{"compound": "Pb3P2O8", "space_group": "C2/m", "method": "HSE06", "calculated smallest direct gap [eV]": 4.833}
{"compound": "Hf2CSe", "space_group": "P63/mmc", "system": "+2.4% biaxial strain parallel to (0001), zero out-of-plane strain", "method": "r²SCAN", "density of states within about 0.2 eV of the Fermi level [states/eV per atom]": 0.175, "energy relative to the unstrained cell [meV/atom]": 22.03, "mean in-plane stress, positive in tension [GPa]": 8.910}
{"compound": "Al2GeSe", "space_group": "I-42d", "system": "at 4 GPa", "method": "evGW0@PBEsol", "calculated band gap [eV]": 1.7}
{"compound": "Pb2GeO4", "space_group": "Pmc21", "method": "r²SCAN", "lattice constant a [Å]": 6.541, "lattice constant b [Å]": 8.605, "lattice constant c [Å]": 8.579, "density [g/cm³]": 7.579, "mean distance to the nearest neighbour [Å]": 2.045}